When the recoil ejection of Ti from the surface of initially clean TiN(100) surface with O added to a coverage of 22.4 × 10¹⁴ cm⁻² (outward normal impulse on the titanium atom, bound to the surface via 5 oxygen neighbors and recessed 2.15 Å from the highest atom, recoil energy 14.77 eV, one trajectory in a 0.71 nm² cell at 0 K) is calculated with r2SCAN molecular dynamics, the magnetic moment within the Ti's atomic spheres (at 68 fs) is 2.22 μB, the magnetic moment within the Ti's atomic spheres (at 87.58 fs) is 2.28 μB, the magnetic moment within the Ti's atomic spheres (at 108.37 fs) is 2.37 μB and the magnetic moment within the Ti's atomic spheres (at 130.83 fs) is 2.43 μB.